Simulation summary

At the optB88-vdW on rev-vdW-DF2 geometries level, an ordered monolayer of the phosphonic acid C2H7O3P (R-PO(OH)2 → RPO3H* + ½ H2, R = ethyl) on adsorbate-free TiN(100) (3.74 × 10¹⁴ molecules/cm², 1 per cell) (remark: not checked against measurements; noisy by about 0.05 eV) shows a work function of the uncoated surface of 3.20 eV.
At the optB88-vdW on rev-vdW-DF2 geometries level, an ordered monolayer of the thiol C11H25NS (R-SH → RS* + ½ H2, R = 11-aminoundecyl) on pristine (111) facet of Cu (5.21 × 10¹⁴ molecules/cm², 2 per cell) (remark: not checked against measurements; noisy by about 0.05 eV) shows a work function of the uncoated surface of 5.09 eV.
According to optB88-vdW on rev-vdW-DF2 geometries, an ordered monolayer of the thiol C2H6S (R-SH → RS* + ½ H2, R = ethyl) on bare Mo(110) (4.09 molecules per nm², 2 per cell) (remark: not checked against measurements; noisy by about 0.05 eV) has a work function of the uncoated surface of 4.85 eV.
According to BEEF-vdW on rev-vdW-DF2 geometries, an ordered monolayer of the thiol C8H18S (R-SH → RS* + ½ H2, R = octyl) on pristine (111) facet of Ir (5.24 × 10¹⁴ molecules/cm², 1 per cell) (remark: not checked against measurements) has a work function of the uncoated surface of 5.72 eV.
According to optB88-vdW on rev-vdW-DF2 geometries, an ordered monolayer of the phosphonic acid C4H11O3P (R-PO(OH)2 → RPO3* + H2, R = butyl) on pristine (0001) facet of Co (3.17 × 10¹⁴ molecules/cm², 1 per cell) (remark: not checked against measurements; noisy by about 0.05 eV) has a work function of the uncoated surface of 5.23 eV.
At the optB88-vdW on rev-vdW-DF2 geometries level, an ordered monolayer of the alcohol C12H26O (R-OH → RO* + ½ H2, R = dodecyl) on bare W(110) (3.54 molecules per nm², 1 per cell) (remark: not checked against measurements; noisy by about 0.05 eV) shows a work function of the uncoated surface of 5.06 eV.
At the optB88-vdW on rev-vdW-DF2 geometries level, an ordered monolayer of the carboxylic acid C19H38O2 (R-COOH → RCOO* + ½ H2, R = octadecyl) on pristine (110) facet of Ta (4.35 × 10¹⁴ molecules/cm², 1 per cell) (remark: not checked against measurements; noisy by about 0.05 eV) shows a work function of the uncoated surface of 4.99 eV.
At the BEEF-vdW on rev-vdW-DF2 geometries level, an ordered monolayer of the thiol C12H10S (R-SH → RS* + ½ H2, R = biphenyl-4-yl) on bare Au(111) (3.92 molecules per nm², 2 per cell) (remark: not checked against measurements; without the herringbone reconstruction) shows a work function of the uncoated surface of 5.39 eV.
At the r2SCAN+rVV10 on rev-vdW-DF2 geometries level, an ordered monolayer of the amine C6H7N (R-NH2 → RNH2*, R = phenyl) on bare Ru(0001) (4.54 molecules per nm², 2 per cell) (remark: not checked against measurements) shows a work function of the uncoated surface of 5.16 eV.
According to BEEF-vdW on rev-vdW-DF2 geometries, an ordered monolayer of the thiol C8H18S (R-SH → RS* + ½ H2, R = octyl) on bare Ag(111) (5.56 molecules per nm², 2 per cell) (remark: not checked against measurements) has a work function of the uncoated surface of 4.65 eV.